Formula, Symmetry, System, Functional, Result
RuIr7, Fm-3m, -, DFT (r2SCAN), formation enthalpy 0.0 eV/atom
monoclinic Eu2FeSbO6, #12, -, r2SCAN+U, PDOS(E_F) of europium 5d orbitals per eV per atom of Eu 0.046; PDOS(E_F) of europium 4f orbitals per eV per atom of Eu 4.39; PDOS(E_F) of iron 3d orbitals per eV per atom of Fe 0.41; PDOS(E_F) of antimony 5s orbitals per eV per atom of Sb 0.003; PDOS(E_F) of antimony 5p orbitals per eV per atom of Sb 0.002; PDOS(E_F) of oxygen 2p orbitals per eV per atom of O 0.053
elpasolite Rb2NaGaF6, -, -, DFT (r2SCAN), ΔE(VB1–VB2) 0.00 eV
CaAg2Ge2, P4/nmm, -, DFT (r2SCAN), formation enthalpy -0.2 eV/atom
monoclinic copper tin iodide (Cu2SnI4), #12, -, hybrid DFT (HSE06), calculated E_g (direct) 2.89 eV; calculated band gap including spin-orbit coupling 2.37 eV; calculated E_g^dir (with SOC) 2.70 eV
hexagonal FeGe, P6/mmm, -, DFT (r2SCAN), PDOS(E_F) of iron 3d orbitals per eV per atom of Fe 0.86; PDOS(E_F) of germanium 4s orbitals per eV per atom of Ge 0.061; PDOS(E_F) of germanium 4p orbitals per eV per atom of Ge 0.31
hexagonal hafnium gallium tin nitride (Hf4GaSnN2), #187, -, DFT (r2SCAN), electric field gradient V_zz at N -0.21 ×10²¹ V/m²; η_Q(N) 0.00; abs(C_Q) for N 0.102 MHz; highest N NQR frequency 0.077 MHz
Sr2PdPt4Sb3, P-4m2, -, DFT (r2SCAN), "plasma energy 4.14 eV; Fermi velocity v_F (rms) 5.41 ×10⁵ m/s; resistivity–mean free path product (ρλ) 16.1 ×10⁻¹⁶ Ω m²; smallest intraband plasma frequency 2.99 eV; ω_p,max 4.61 eV; ρ_0λ along the best axis 13.3 ×10⁻¹⁶ Ω m²"
triclinic LaNCl3, #2, -, r2SCAN+rVV10, formation enthalpy -2.2 eV/atom
monoclinic intermetallic Fe2Co8Ni, #12, -, DFT (r2SCAN), "plasma energy 6.45 eV; Fermi velocity v_F (rms) 5.26 ×10⁵ m/s; resistivity–mean free path product (ρλ) 9.02 ×10⁻¹⁶ Ω m²; smallest intraband plasma frequency 6.11 eV; ω_p,max 7.03 eV; ρ_0λ along the best axis 6.68 ×10⁻¹⁶ Ω m²"
trigonal francium lanthanum niobium oxide (Fr3LaNb2O8), #164, -, r2SCAN + SOC, VB spin splitting 0.00 meV; spin-splitting coefficient α_VB 0.00 eV Å; conduction-band spin splitting 0.00 meV; conduction band spin splitting parameter α_c 0.00 eV Å
orthorhombic intermetallic NdCo2Al8, #55, -, DFT (r2SCAN), PDOS(E_F) of neodymium 5d orbitals per eV per atom of Nd 0.61; PDOS(E_F) of cobalt 3d orbitals per eV per atom of Co 0.64; PDOS(E_F) of aluminum 3p orbitals per eV per atom of Al 0.19
tetragonal intermetallic Sr2MgIr4Sn3, #115, -, DFT (r2SCAN), PDOS(E_F) of strontium 4d orbitals per eV per atom of Sr 0.30; PDOS(E_F) of iridium 5d orbitals per eV per atom of Ir 0.38; PDOS(E_F) of tin 5s orbitals per eV per atom of Sn 0.058; PDOS(E_F) of tin 5p orbitals per eV per atom of Sn 0.30
monoclinic cesium manganese iron bromide (CsMnFe2Br8), #8, -, hybrid DFT (HSE06), calculated band gap E_g 1.5 eV
orthorhombic intermetallic Sr2RhIr, #38, 193Ir Mössbauer spectrum, DFT (r2SCAN), Ir isomer shift relative to Ir metal 2.47 mm/s
monoclinic potassium zinc manganese bromide (KZnMnBr5), #15, -, r2SCAN+U+rVV10, "electron density-of-states effective mass 0.39 mₑ; electron effective density of states (Nc) at room temperature 6.1e+18 cm^-3; gap to the next-higher conduction band in the same spin channel 0.44 eV; hole effective mass m_p* 6.6 mₑ; m*_DOS,h 9.0 mₑ; effective density of states for holes at room temperature 6.8e+20 cm^-3"
triclinic C26H24Cl2FeN8O10S2, #2, -, r2SCAN+rVV10, Cl 3p PDOS per atom integrated over occupied states 1.4; VBM-referenced center of mass of the occupied Cl 3p partial DOS -9.15 eV
tetragonal intermetallic YPd2Zn4, #136, -, DFT (r2SCAN), Y 4d PDOS per atom integrated over occupied states 2.3; normalized first moment of the occupied Y 4d projected density of states about E_F -2.65 eV; Pd 4d PDOS per atom integrated over occupied states 9.5; normalized first moment of the occupied Pd 4d projected density of states about E_F -3.47 eV; Zn 3d PDOS per atom integrated over occupied states 10; normalized first moment of the occupied Zn 3d projected density of states about E_F -7.50 eV
rhombohedral K6SbF12, #148, -, DFT (r2SCAN), calculated width of the forbidden gap in the insulating spin sub-band 4.40 eV
rhombohedral sodium thallium uranium chloride (Na2TlUCl6), #146, -, hybrid DFT (HSE06), calculated E_g (direct) 3.18 eV
monoclinic Na4CuPoO6, #15, -, DFT (r2SCAN), energy offset ΔE to the next same-spin valence band 0.00 eV
tetragonal Ba3Pa2As2O5, #139, -, DFT (r2SCAN), "electron density-of-states effective mass 13 mₑ; electron effective density of states (Nc) at room temperature 1.2e+21 cm^-3; E_CB2 − E_CB1 0.00 eV; hole effective mass m_p* 0.58 mₑ; m*_DOS,h 1.7 mₑ; effective density of states for holes at room temperature 5.6e+19 cm^-3"
MnFe3Cr2(PO4)6, P1, -, r2SCAN+U, "electron density-of-states effective mass 6.7 mₑ; electron effective density of states (Nc) at room temperature 4.3e+20 cm^-3; gap to the next-higher conduction band in the same spin channel 0.52 eV; energy offset to the CBM of the other spin channel 0.55 eV; hole effective mass m_p* 16 mₑ; m*_DOS,h 6.5 mₑ"
RbScHBP2O9, P-1, -, hybrid DFT (HSE06), calculated band gap E_g 7.1 eV
cubic intermetallic VRhGa2, #225, -, DFT (r2SCAN), ε_2^inter(3 eV) 10; ε_2^inter(5 eV) 9.4
monoclinic FrCoTaO2F4, #5, -, r2SCAN+U, Néel temperature 11 K; T_MF 29 K; paramagnetic Curie–Weiss temperature -28 K; magnon bandwidth 4.8 meV; maximum magnon velocity v_max 2.7 km/s; lowest spin-wave speed c_min 0.83 km/s
BiCd2PaO6, R3, -, DFT (r2SCAN), formation enthalpy -2.1 eV/atom
monoclinic intermetallic Ru2Al9, #14, -, DFT (r2SCAN), single-crystal elastic constant C44 59.7 GPa; single-crystal elastic constant C55 57.5 GPa; single-crystal elastic constant C66 51.1 GPa; single-crystal elastic constant C15 -9.7 GPa; single-crystal elastic constant C25 2.1 GPa; single-crystal elastic constant C35 -35.0 GPa
wurtzite-derived Mg2SbN3, -, -, DFT (r2SCAN), ⟨q_Bader⟩(Mg) 1.70 e; ⟨q_Bader⟩(Sb) 2.31 e; ⟨q_Bader⟩(N) -1.91 e
monoclinic potassium rhodium oxide (K4RhO4), #12, -, DFT (r2SCAN), distance to the convex hull 0.0 meV per atom; cohesive energy per atom 3.58 eV/atom; ρ 3.20 g/cm3
triclinic bismuth manganese chloride (BiMn2Cl8), #2, -, r2SCAN+U+rVV10, magnitude of the Mn spin magnetic moment with spin-orbit coupling 4.13 Bohr magnetons
orthorhombic K8As2Po, #71, -, r2SCAN+rVV10, Po 6p PDOS per atom integrated over occupied states 5.3; VBM-referenced center of mass of the occupied Po 6p partial DOS -2.08 eV